DFT results

According to DFT-r2SCAN, Ca<sub>2</sub>Pt<sub>2</sub>Ag (space group Immm, #71) has a volume of 21.5 Å³/atom.
According to DFT-r2SCAN, a (0 0 1)-oriented FeCoSi surface (space group C2/m, #12) has a surface energy of 2.33 J/m2.
According to Boltzmann equation in r2SCAN+U, with V's mass set to 24.3, Mg<sub>2</sub>VO<sub>3</sub> (space group I4/mmm, #139) (temperature: 300, mass of: V, mass: 24.3) has a mean width of the phonons, as a share of their frequency, at 300 K by the Boltzmann equation in r2SCAN+U, with one element's mass changed of 0.68 %, a share of the lattice thermal conductivity that is tunnelling between modes at 300 K by the Boltzmann equation in r2SCAN+U, with one element's mass changed of 1.23 %, a share of the heat-carrying phonons' scattering that is by four-phonon collisions at 300 K by the Boltzmann equation in r2SCAN+U, with one element's mass changed of 11.1 % and a free path beyond which half of the heat is carried at 300 K by the Boltzmann equation in r2SCAN+U, with one element's mass changed of 35.7 nm.
At the DFT-r2SCAN level, Y<sub>6</sub>N<sub>5</sub>F (space group C2/m, #12) shows a volume of 14.7 Å³/atom.
At the DFT-HSE06 level, HfS2Cl2 (space group C2/m) shows a calculated least direct gap of 2.59 eV.
At the DFT-r2SCAN level, a (1 0 1)-oriented La<sub>2</sub>GdSi<sub>2</sub> surface (space group P4/mbm, #127) shows a surface energy of 1.15 J/m2.
According to Boltzmann equation in r2SCAN+rVV10, ZrSnTe4 (space group Cmc21) has a mean width of the phonons, as a share of their frequency, in r2SCAN at 300 K of 1.7 %.
At the Boltzmann equation in the hybrid HSE06 level, nickel orthovanadate (space group Cmce, #64) shows a share of the lattice thermal conductivity that is tunnelling between modes at 300 K by the Boltzmann equation in HSE06 of 4.53 % and a mean width of the phonons, as a share of their frequency, at 300 K by the Boltzmann equation in HSE06 of 1.66 %.
At the DFT-r2SCAN level, Sc<sub>4</sub>ZnAl<sub>3</sub> (space group Im-3m, #229) shows a density of 3.55 g/cm³, an energy above competing phases of -1 meV/atom, a cohesive energy of 4.01 eV/atom and a states at Fermi level of 0.42 per eV per atom.
According to DFT-r2SCAN, Cd3BeTe4 (space group P-43m) has a lattice thermal conductivity in its best direction at 300 K by the Boltzmann equation in r2SCAN of 4.69 W/(m K).
At the r2SCAN+rVV10 level, BiIn<sub>4</sub>Te<sub>3</sub> (space group Pm-3m, #221) shows a shear modulus of 24 GPa and a Young's modulus of 62 GPa.
Experiment gives TaSi2 (P6222) a work function of 4.71 eV (298 K). At the DFT-r2SCAN level, the (0001) surface of C40 TaSi2 (space group P6422) shows a work function of 4.21 eV.